First-principles data

the study of adsorption in HSE06+D4 (starting from r²SCAN+rVV10's structures) gives the (110) surface of chalcopyrite MgSnAs2 [I-42d] an adsorption energy of H by HSE06+D4 of -0.12 eV.
r2SCAN predicts that the (104) surface plane of Ag₄MgSc₃ [P4/mmm] has a work function of 3.7 eV.
r²SCAN+rVV10 predicts that AlTi₂Ge₃ [Amm2] has a volume of 16 Å³/atom.
r2SCAN predicts that Mg₂GeN₂ [P4₂/mbc] has a bulk modulus of 111 GPa.
r2SCAN gives defect chalcopyrite Al₂CdSe₄ [I4̄] an electronic permittivity by r2SCAN of 5.52.
DD-RSH-CAM with spin-orbit coupling predicts that MoCu₂O₄ [Fddd] has a computed excess of the least direct gap over the band gap by DD-RSH-CAM of 0.03 eV.
r2SCAN gives W2MnB2 [P4/mbm] a shear modulus of 207 GPa and a Young's modulus of 510 GPa.
r2SCAN gives Zr₃ON [R3̄] a density of 6.99 g/cm³, an energy above competing phases of 38 meV/atom, a cohesive energy of 6.89 eV/atom and a states at Fermi level of 0.50 per eV per atom.